Crystal & Symmetry & System & Method & Remark & Work function [eV] \\
\hline
Zr2NbRh & P4/mmm & (110) surface, 9.3 Å film & r2SCAN & - & 3.97 \\
SnTiV & I4/mmm, tetragonal & (001) face, 21.4 Å thick film & LDA & - & 4.09 \\
Sb4Se3Te3 & Immm, orthorhombic & (100) face, 8.5 Å thick film & PBEsol & doubtful & 4.51 \\
Ni2ScZr & Fm-3m, cubic & (110) face, 8.9 Å thick film & r2SCAN & - & 3.55 \\
CaLaSe2 & I41/amd & (001) surface, 17.8 Å film & PBEsol & doubtful & 2.46 \\
CsF2 & - & thin (001)-oriented layer, thickness ≈ 11 Å, Br substituted for the outermost F & LDA & - & 5.96 \\
LaMgPt & P4/nmm, tetragonal & (100) face, 6.3 Å thick film & HSE06 & - & 3.21 \\
fluorite-type neptunium dihydride & - & (111) face, 11.8 Å thick film & PBEsol+SOC & not the ground state & 3.31 \\